DFT results

## elemental silicon (Si), hafnium interstitial, charge +1, spin 3/2, about Td symmetry, nucleus: Si with 4 Si at 2.36 Å, 8.06 Å from the atom with the most spin, mean of 24 alike
DD-PBE0 on HSE06 geometries results
spin-up minus spin-down electron count in the atom's Voronoi cell: 0.005 electrons